First-principles data

tetragonal SnGa₂ZnP₄ in I4̄2m, tetragonal was studied in HSE06 with spin-orbit coupling where it matters, at 300 K, where its HSE06 electron DOS mass equals 0.99 mₑ. Within HSE06 with spin-orbit coupling where it matters, at 300 K, monoclinic Ga₂Te₃ in Cc, monoclinic is found to have a HSE06 electron DOS mass of 0.63 mₑ. Within HSE06 with spin-orbit coupling where it matters, at 300 K, tetragonal GaCuGeS₄ in I4̄, tetragonal is found to have a HSE06 electron DOS mass of 0.28 mₑ. Within hybrid DFT (HSE06), tetragonal NbHoSr₂O₆ in I4/m, tetragonal (remark: without spin-orbit coupling) is found to have a HSE06 electron DOS mass of 4.84 mₑ, a HSE06 Fermi surface complexity factor for electrons of 12.8, a HSE06 electron effective mass along the lightest direction of 0.56 mₑ, a largest principal electron effective mass (HSE06) of 1.26 mₑ, a minimum vertical separation between the two lowest conduction bands near the CBM (HSE06) of 0.00 eV and an assured Fermi surface complexity factor for electrons from HSE06 of 6. Within HSE06 with spin-orbit coupling where it matters, at 300 K, trigonal ZrGe₂O₆ in P3̄1m, trigonal is found to have a HSE06 electron DOS mass of 3.68 mₑ. Within HSE06 with spin-orbit coupling where it matters, at 300 K, triclinic Sb₄Cl₁₃F₇ in P1, triclinic is found to have a HSE06 electron DOS mass of 0.82 mₑ. 3R-AlAgO₂ was studied in hybrid DFT (HSE06), where its HSE06 electron DOS mass equals 0.65 mₑ, its HSE06 Fermi surface complexity factor for electrons equals 1.3, its HSE06 electron effective mass along the lightest direction equals 0.27 mₑ, its largest principal electron effective mass (HSE06) equals 1.06 mₑ, its assured Fermi surface complexity factor for electrons from HSE06 equals 1.3 and its assured HSE06 electron DOS effective mass equals 0.65 mₑ. Within HSE06 with spin-orbit coupling where it matters, at 300 K, rhombohedral LaGaO3 in R-3c (carriers: electrons) is found to have a HSE06 electron DOS mass of 0.49 mₑ. Within HSE06 with spin-orbit coupling where it matters, at 300 K, tetragonal SnZnCu₂S₄ in I4̄, tetragonal is found to have a HSE06 electron DOS mass of 0.19 mₑ. tetragonal Al₃CuAs₂Se₂ in P4̄m2, tetragonal was studied in HSE06 with spin-orbit coupling where it matters, at 300 K, where its HSE06 electron DOS mass equals 0.80 mₑ. diamond cubic Si was studied in HSE06 with spin-orbit coupling where it matters, at 300 K, where its HSE06 electron DOS mass equals 1.07 mₑ. Within HSE06 with spin-orbit coupling where it matters, at 300 K, tetragonal Ga₂GeTe in I4̄2d, tetragonal is found to have a HSE06 electron DOS mass of 0.07 mₑ. ZnInON in Pca21 (carriers: electrons) was studied in HSE06 with spin-orbit coupling where it matters, at 300 K, where its HSE06 electron DOS mass equals 0.14 mₑ. Within HSE06 with spin-orbit coupling where it matters, at 300 K, monoclinic VLi₄O₄F in P2₁, monoclinic (carriers: both) is found to have a HSE06 electron DOS mass of 22.77 mₑ and a HSE06 density-of-states hole mass m_dh of 15.59 mₑ. stannite CdAg₂GeSe₄ in I4̄2m, tetragonal was studied in HSE06 with spin-orbit coupling where it matters, at 300 K, where its HSE06 electron DOS mass equals 0.10 mₑ. Within HSE06 with spin-orbit coupling where it matters, at 300 K, defect chalcopyrite Al₂CdTe₄ in I4̄, tetragonal (carriers: electrons) is found to have a HSE06 electron DOS mass of 0.24 mₑ.